First-principles data

AlBNP [P3m1], +0.75% isotropic strain within the (0001) plane | HSE12s | calculated minimum direct energy gap: 2.208 eV
Rb2InBiI6 [R3], P = 1 GPa | DFT-LDA | volume per atom: 41 A^3/atom
GaB4N3P2 [Cm] | GGA-PBEsol | E_form: -0.5 eV per atom
ordered K0.8Li0.2I [R-3m] | r²SCAN | volume per atom: 41 A^3/atom